{"compound": "(001)-oriented monoclinic HfO₂ on amorphous SiO₂", "system": "Hf atom (bonded to 6 O at 2.03 to 2.24 Å and 1 Si at 3.08 Å; 2.1 Å from the defect's centre; 1.0 Å into the monoclinic HfO2 from the interface) at an O vacancy (charge 0; 0.6 Å into the amorphous SiO2 from the interface) in a stack", "method": "r2SCAN ΔSCF on HSE06 geometries", "remark": "atoms' shifts narrowly missed their lab check; one small model of the interface; the frozen core made Hf's shifts 21% too large in test molecules", "Hf 4f binding energy shift with respect to the average peak position within the monoclinic HfO₂ without the defect [eV]": 0.29}